Computed values

At the r2SCAN level, Gd3OSF5 (Pm) shows an n-type DOS effective mass of 49 m0, an effective conduction band density of states (300 K) of 8.5e+21 cm⁻³, a spacing of the two lowest conduction bands in the spin channel of the CBM of 0.00 eV, a hole effective mass m_h* of 2.3 m0, a hole DOS effective mass of 4.0 m0 and an effective valence band density of states (300 K) of 2e+20 cm⁻³.